Calculated properties

MgNb<sub>2</sub>Ni<sub>3</sub> (space group P4/mmm) (with the lattice vectors of MgNb<sub>2</sub>Ir<sub>3</sub>) was studied in r²SCAN+rVV10, where its density of states within about 0.2 eV of the Fermi level equals 1.066 states/eV per atom.
Al<sub>2</sub>NbPt (space group P4/mmm) (uniaxially strained by +1.5% along [001], zero transverse strain) was studied in MN15-L, where its density of states within about 0.2 eV of the Fermi level equals 0.400 states/eV per atom and its mean Fermi velocity equals 4.876 10⁵ m/s.
C<sub>3</sub>SiTaTi (space group P3m1) was studied in optB88-vdW, where its density of states within about 0.2 eV of the Fermi level equals 0.374 states/eV per atom.
AlB2-type CaSi<sub>2</sub> (space group P6/mmm) (under 2.5 GPa pressure) was studied in HSE, where its density of states within about 0.2 eV of the Fermi level equals 0.456 states/eV per atom and its mean Fermi velocity equals 6.816 10⁵ m/s.
GeNiZr<sub>2</sub> (space group P2<sub>1</sub>/m) was studied in r²SCAN+rVV10, where its density of states within about 0.2 eV of the Fermi level equals 0.830 states/eV per atom.
Within GGA-PBEsol, TiTaSi (space group P4/nmm) is found to have a density of states within about 0.2 eV of the Fermi level of 0.580 states/eV per atom, a Drude plasma energy (mean over directions) of 4.154 eV, a Drude plasma energy (in the basal plane) of 4.686 eV, a Drude plasma energy (along c) of 2.803 eV, a resistivity times mean free path, ρλ (mean over directions) of 14.45 10⁻¹⁶ Ω m² and a resistivity times mean free path, ρλ (in the basal plane) of 12.29 10⁻¹⁶ Ω m².
FI<sub>3</sub>Li<sub>2</sub>V (space group Immm) was studied in PBEsol+SOC, where its density of states within about 0.2 eV of the Fermi level equals 0.373 states/eV per atom, its largest spin moment on one atom equals 2.605 μB and its largest orbital moment on one atom, in size equals 0.028 μB.
CuIr<sub>5</sub> (space group P4/mmm) was studied in TASK, where its density of states within about 0.2 eV of the Fermi level equals 0.870 states/eV per atom.
Within r²SCAN+SOC, CaPt<sub>2</sub>TiY (space group I-4m2) (with the lattice vectors of CaScTiPt<sub>2</sub>) is found to have a density of states within about 0.2 eV of the Fermi level of 0.739 states/eV per atom.
Within OFR2, Hf<sub>3</sub>OTa (space group Pm-3m) ([110] axis strained uniaxially by +4.5%) is found to have a density of states within about 0.2 eV of the Fermi level of 0.535 states/eV per atom, an energy relative to the unstrained cell of 21.72 meV/atom and a uniaxial stress, positive in tension of 9.024 GPa.
Within WC, GaMo<sub>2</sub> (space group I4/mmm) is found to have a density of states within about 0.2 eV of the Fermi level of 0.859 states/eV per atom and a mean Fermi velocity of 3.274 10⁵ m/s.
Hf<sub>2</sub>N<sub>5</sub>TaW<sub>2</sub> (space group P3m1) (with the lattice vectors of Ti<sub>2</sub>TaW<sub>2</sub>N<sub>5</sub>) was studied in HSEsol+SOC, where its density of states within about 0.2 eV of the Fermi level equals 0.211 states/eV per atom.
Ru<sub>2</sub>VZr (space group P4/mmm) was studied in HSE, where its density of states within about 0.2 eV of the Fermi level equals 0.821 states/eV per atom and its mean Fermi velocity equals 3.196 10⁵ m/s.
Within PBEsol+U+SOC, GdInPd<sub>2</sub> (space group Fm-3m) ((001) plane strained biaxially by +1%) is found to have a density of states within about 0.2 eV of the Fermi level of 0.570 states/eV per atom, a largest spin moment on one atom of 6.883 μB and a largest orbital moment on one atom, in size of 0.003 μB.
MnPtRhSn (space group F-43m) was studied in rSCAN, where its density of states within about 0.2 eV of the Fermi level equals 0.695 states/eV per atom, its mean Fermi velocity equals 4.759 10⁵ m/s, its spin polarisation near the Fermi level equals -36.96 % and its largest spin moment on one atom equals 4.067 μB.
Within HISS, La2AgAl7 (space group P4mm) (remark: doubtful: the average over energy may be far from the value at the Fermi level itself, and can even change the other way) is found to have a density of states within about 0.2 eV of the Fermi level of 0.275 states/eV per atom.
Within PBEsol+SOC, Cu<sub>3</sub>Ni<sub>2</sub>Pt (space group P3m1) is found to have a density of states within about 0.2 eV of the Fermi level of 0.935 states/eV per atom, a largest spin moment on one atom of 0.428 μB and a largest orbital moment on one atom, in size of 0.042 μB.
Ge<sub>3</sub>Pb<sub>5</sub> (space group P-43m) was studied in MN15-L, where its density of states within about 0.2 eV of the Fermi level equals 0.209 states/eV per atom.
Within DFT-LDA, C<sub>3</sub>Ge<sub>2</sub>Si<sub>4</sub>Sn (space group Cm) is found to have a density of states within about 0.2 eV of the Fermi level of 0.105 states/eV per atom.
Within OFR2, CuIr<sub>2</sub>Ta (space group I4/mmm) ((001) plane strained biaxially by -1.6%) is found to have a density of states within about 0.2 eV of the Fermi level of 0.553 states/eV per atom, a mean Fermi velocity of 5.340 10⁵ m/s, an energy relative to the unstrained cell of 5.928 meV/atom and a mean in-plane stress, positive in tension of -4.228 GPa.
NbRuIrCo (space group Pmmm) (at 6 GPa) was studied in DFT-LDA, where its density of states within about 0.2 eV of the Fermi level equals 0.807 states/eV per atom and its mean Fermi velocity equals 4.337 10⁵ m/s.
Au<sub>2</sub>Zn<sub>3</sub> (space group P-3m1) was studied in r²SCAN+SOC, where its density of states within about 0.2 eV of the Fermi level equals 0.295 states/eV per atom.
Al<sub>2</sub>AuZr (space group P4/mmm) (with the lattice vectors of ZrAuGa<sub>2</sub>) was studied in OFR2, where its density of states within about 0.2 eV of the Fermi level equals 0.396 states/eV per atom and its mean Fermi velocity equals 6.086 10⁵ m/s.
Cu<sub>2</sub>InMg<sub>3</sub> (space group P4/mmm) was studied in SCAN, where its density of states within about 0.2 eV of the Fermi level equals 0.286 states/eV per atom.